First-principles data

K5Np3O12 (P-62m) by r2SCAN+U => D(E_F) 0.71 per eV per atom